crystal	symmetry	case	method	remark	result
Cu3BiO6	Cmmm	-	SevenNet-l3i5 (machine-learned potential)	-	formation energy -0.6 eV per atom
IrCuNi$_2$Al$_4$	#166	-	DFT-LDA	-	density of states within about 0.2 eV of the Fermi level 0.291 states/eV per atom
LiAgCrO$_4$	#82	-	MACE-MPA-0 (machine-learned potential)	-	elastic constant C44 11.98 GPa; Poisson's ratio (Hill average) 0.373; longitudinal speed of sound in a polycrystal 3.532 km/s; transverse speed of sound in a polycrystal 1.587 km/s; elastic Debye temperature 213.2 K
CrInTe$_4$	#10	-	DFT (PBEsol)	-	density of states within about 0.4 eV of the Fermi level 0.512 states/eV per atom; largest spin moment on one atom 2.618 μB
Be3N2	P63/mmc	-	optB88-vdW	-	hole mass (harmonic mean over directions) 0.817 m_e
AgLaPt$_2$Al$_2$	#164	-	r2SCAN meta-GGA	-	formation energy -1.0 eV per atom
Ca$_3$Ni$_7$SiGe	#166	R$\bar{3}$m ordering, 0% unlike pairs	HSE06 hybrid DFT	-	density of states within about 0.4 eV of the Fermi level 0.361 states/eV per atom
thallium cobalt trichloride	#194	↑↑↓↓ spin order	DFT (PBEsol)	-	mean distance to the nearest neighbour 2.576 Å
NaAgCdSeS	#156	uniaxially strained by +1.5% along [1$\bar{1}$00]	DFT (PBEsol)	-	energy relative to the unstrained cell 0.624 meV/atom; uniaxial stress, positive in tension 0.710 GPa
trifluoromethyl iodide	#36	ε$_{biax}$ = +1.5% in the (010) plane, all other strains zero	r2SCAN+D3(BJ)	-	calculated smallest direct gap 3.606 eV
C10H24Cu2N4O8	P-1	at 4 GPa	r2SCAN+D3(BJ)	not the ground state	magnetic moment 0.0 μB per atom
BeZnTe$_2$	#122	-	HSE06 hybrid DFT	-	calculated band gap 2.8 eV